DFT results

1. MgZn2O3 (P-3m1, No. 164), (10-10) surface, 5.2 Å film: HSE06 E_surf 2.31 J/m2
2. Pb5S3Te2 (R-3m), (010) surface, 8.7 Å film: LDA (remark: doubtful: it includes the strain energy of another functional's geometry) E_surf 0.39 J/m2